crystal	symmetry	functional	remark	result
ZnSnP14	Pnma, no. 62	r2SCAN + spin-orbit coupling	The undoped crystal's own electrons and holes change the coefficient by 10 μV/K or more up to 10¹⁸ per cm³ at 900 K, and the second set's often at heavier doping and lower temperature too. Those values hang on the gap, and on giving electrons and holes the same relaxation time. r2SCAN usually makes a gap too narrow. In the DFT code and without spin-orbit coupling, HSE06 gives these bands a gap of 1.88 eV	ratio of a-axis electrical conductivity to relaxation time at 600 K without doping 5.1e-06 ×10¹⁸ per Ω m s; undoped electrical conductivity over relaxation time along the b axis at 600 K 1.9e-05 ×10¹⁸ per Ω m s; intrinsic σ/τ along c at 600 K 8.3e-06 ×10¹⁸ per Ω m s
Bi2Sb2Te3Se3	R3m, no. 160	r2SCAN + spin-orbit coupling	The undoped crystal's own electrons and holes change the coefficient by 10 μV/K or more up to 10¹⁹ per cm³ at 300 K, up to 10²⁰ at 600 K and up to 10²⁰ at 900 K, and the second set's often at heavier doping and lower temperature too. Those values hang on the gap, and on giving electrons and holes the same relaxation time. r2SCAN usually makes a gap too narrow. HSE06 gives these bands a gap of 0.06 eV	intrinsic σ/τ at 300 K 0.20 ×10¹⁸ per Ω m s; intrinsic σ/τ at 600 K 1.5 ×10¹⁸ per Ω m s; intrinsic σ/τ at 900 K 3.3 ×10¹⁸ per Ω m s
MnAlSi	Pnma, no. 62	HSE06 + spin-orbit coupling	-	intrinsic σ/τ at 900 K 0.00010 ×10¹⁸ per Ω m s
Mg2Ga2Se5	P-3m1, no. 164	HSE06 + spin-orbit coupling	-	ratio of a-axis electrical conductivity to relaxation time at 600 K without doping 2.9e-05 ×10¹⁸ per Ω m s; intrinsic σ/τ along c at 600 K 1.2e-05 ×10¹⁸ per Ω m s